Simulation summary

compound	space group	system	theory	isotropic ¹³C hyperfine coupling constant [MHz]	anisotropic ¹³C HFC A_aniso (A∥ = A_iso + 2A_aniso) [MHz]	atomic spin population (Voronoi partitioning) [electrons]
4H-SiC	P63mc	Hg on Si's site, 4H polytype, charge +1, spin 3/2, on the hexagonal site of Si, about C3v symmetry, nucleus: C with 3 Si at 1.86 Å and 1 Hg at 2.19 Å, with the most spin, mean of 4 alike	DD-PBE0 on HSE06 geometries	8.77	11.7	0.414
cubic carbon	#227	Mo_C defect, charge 0, spin 1, about Td symmetry, nucleus: C with 3 C at 1.50 Å and 1 Mo at 1.86 Å, 1.86 Å from the atom with the most spin, mean of 4 alike	PBEsol on HSE06 geometries	-10.4	0.33	0.042